First-principles data

| Formula | Case | Theory | Remark | Result |
|---|---|---|---|---|
| low-density non-crystalline InGaZnO4 (mass density 4.75 g/cm³) | O atom (of a hydroxyl; neighbours Ga at 1.92 Å (which has 4 O), Ga at 1.96 Å (4 O); H at 0.967 Å; 0.97 Å from the defect) at an O vacancy holding two H (charge +2; as one H on metal and a hydroxyl; the missing O was bonded to 2 In and 1 Ga; nearest metals Ga at 1.7 Å, In at 2.0 Å, In at 2.4 Å, Ga at 3.3 Å and Zn at 3.8 Å) | r²SCAN | such values missed their lab check; a learned potential made the glass | quadrupole coupling C_Q of ¹⁷O 8.11 MHz; field-gradient asymmetry η 0.67 |
| a-SiO2 slab with 4.1 surface OH per nm² | reaction OH* + Si(nBu)(OH)3 → C4H11O3Si* + H2O (Si(nBu)(OH)3 = butyltrihydroxysilane), lateral cell area: 1.45 nm² | optB88-vdW//r2SCAN+rVV10 | not checked against measurements; one patch of a glass that a learned potential made; the reference surface relaxed to a lower form; the slab has a lower form | reaction energy (from the separated reactants to the adsorbed products) -0.95 eV; reaction energy (from the separated reactants to the separated products) -0.68 eV; desorption energy of the gaseous product 0.27 eV |
| bare Mo(110) slab | surface Mo atom (bonded to 2 H and 10 Mo, and to Se of the adsorbate; 0.1 Å above the adsorbate-free surface's top heavy atom) beside reacted H2Se (split into Se (on Mo) and 2 × H (on Mo)), 0.89 nm⁻² coverage | RPBE ΔSCF on r2SCAN+rVV10 geometries | its lab check passed, but had no case like this; other products may be lower | core-level Mo 3d5/2 binding energy (from the Fermi level, calibrated to one measured line) 227.95 eV; core-level Mo 3d5/2 binding-energy shift (relative to the substrate's own line) 0.05 eV |
| NH2/NH-terminated amorphous Si3N4 (4.3 NH2/nm², 4.3 NH/nm²) | iodoethane adsorbed, 10 Pa gas pressure, 1.16 nm² cell | transition-state theory on optB88-vdW//r2SCAN+rVV10 | not checked against measurements; one patch of a glass that a learned potential made; the slab has a lower form | log10 of the equilibrium fractional coverage by the intact molecule, ignoring reactions (250 °C) -6.9 |